Simulation summary

Task: estimate the LAK result for Ge1 Hf1 V1 in #69.
Answer: density of states N(E) averaged over approximately EF ± 0.4 eV 0.479 states/eV per atom

Task: estimate the r2SCAN result for Au1 Cu2 La2 in #127.
Answer: density of states N(E) averaged over approximately EF ± 0.4 eV 0.732 states/eV per atom

Q: What does PBEsol give for a neutral Cu interstitial (Cu_{i}) in Cu1 F6 Pt1 in #163 (48-atom cell)?
A: The density of states N(E) averaged over approximately EF ± 0.4 eV is 0.394 states/eV per atom, the DOS spin polarization near EF is -80.11 %, the total magnetic moment per cell is 5 μB and the largest on-site spin moment is 0.657 μB.

Task: estimate the PBEsol result for neutral antisite Ti on the Ru sublattice (Ti_{Ru}) (next to 4 Al, 1 Nb and 3 Ti) in Al3 Nb1 Ru6 Ti2 in #12 (24-atom cell).
Answer: density of states N(E) averaged over approximately EF ± 0.4 eV 0.522 states/eV per atom

Task: estimate the r2SCAN+D3(BJ)-ATM result for a S-for-C substitution (S_{C}) in rock-salt niobium carbide (1 in 27).
Answer: density of states N(E) averaged over approximately EF ± 0.4 eV 0.358 states/eV per atom

Q: What does r2SCAN give for a neutral Ti vacancy (V_{Ti}) in C5 Si3 Ta1 Ti1 in #156 (40-atom cell)?
A: The density of states N(E) averaged over approximately EF ± 0.4 eV is 0.198 states/eV per atom.

Q: What does PBEsol give for neutral antisite Ta on the Nb sublattice (Ta_{Nb}) (site 1 of 3) in Nb7 Ta1 in #139 (32-atom cell)?
A: The density of states N(E) averaged over approximately EF ± 0.4 eV is 1.386 states/eV per atom.

Task: estimate the LDA result for Fe13 Si3 in #221.
Answer: density of states N(E) averaged over approximately EF ± 0.4 eV 1.068 states/eV per atom, DOS spin polarization near EF 24.34 % and largest on-site spin moment 2.305 μB

Q: What does HSE06 give for a Ge-for-Ga substitution (Ge_{Ga}) in C1 Ga1 Hf2 in #160 (1 in 7)?
A: The density of states N(E) averaged over approximately EF ± 0.4 eV is 0.260 states/eV per atom.

Task: estimate the optB88-vdW result for an Ir-for-Ni substitution (Ir_{Ni}) in B2 nickel monoaluminide (1 in 16).
Answer: density of states N(E) averaged over approximately EF ± 0.4 eV 0.421 states/eV per atom

Task: estimate the MS-PBEl result for a neutral Au vacancy (V_{Au}) (site 2 of 3) in Au5 Cu3 in #65 (32-atom cell).
Answer: density of states N(E) averaged over approximately EF ± 0.4 eV 0.301 states/eV per atom

Task: estimate the r2SCAN-L result for a P-for-C substitution (P_{C}) (site 1 of 8) in C8 Nb1 Si4 Zr3 in #6 (1 in 16).
Answer: density of states N(E) averaged over approximately EF ± 0.4 eV 0.275 states/eV per atom